Within DFT-PBE, MnKAs (P4/nmm) is found to have a cell volume per atom of 25 Å^3/atom. Within r²SCAN+U, Cr$_{16}$Co$_4$O$_{39}$ (Pmm2) is found to have a shear modulus of 110 GPa and a Young's modulus E of 285 GPa. Within r²SCAN+rVV10, K$_3$ON$_3$ (P4/mmm) is found to have a cell volume per atom of 21 Å^3/atom. Within r²SCAN+rVV10, AlMnSb$_2$O$_6$ (P-1) is found to have a mass per unit volume of 4.89 g/cm³. Within DFT-r2SCAN, KFeF3 (C2/m) is found to have a mass per unit volume of 3.54 g/cm³, an E$_{compound}$ − E$_{competing}$ phases of 46 meV per atom and an E$_{coh}$ of 4.28 eV per atom. Within r²SCAN+rVV10, GaCsTe$_2$ (C2/c) is found to have a mass per unit volume of 4.79 g/cm³, an E$_{compound}$ − E$_{competing}$ phases of 30 meV per atom and an E$_{coh}$ of 3.07 eV per atom. BaAs$_2$ (C2/c) was studied in r²SCAN+rVV10, where its total magnetic moment per atom equals 0.0 Bohr magnetons per atom. Within r²SCAN+U, Fe$_2$Y$_3$B$_3$O$_{12}$ (Ia-3d) is found to have a shear modulus of 121 GPa and a Young's modulus E of 305 GPa.